1. Sn4Ge2Si3C3 in P1: optB86b-vdW density of states N(E) averaged over approximately E_F ± 0.4 eV 0.152 states/eV per atom
2. VGa in Cmcm: r2SCAN+rVV10 density of states N(E) averaged over approximately E_F ± 0.2 eV 0.455 states/eV per atom, avg. Fermi velocity v_F 3.184 10⁵ m/s